## Si (Fd-3m, no. 227), substitutional Hf on the Si site at the 90° Shockley partial dislocation, Burgers vector 1/6⟨112⟩, line along ⟨110⟩, glide plane (111), core structure: glide set, with the double-period reconstruction, one defect per 15.4 Å of line
r2SCAN results
nearest-neighbour distance of Hf in the bulk, charge state 0: 2.58 angstrom
Löwdin partial charge of Hf in the bulk for the 0 charge state: 0.87 e
defect-induced volume change upon relaxation in the bulk, charge 0: 14.7 Å^3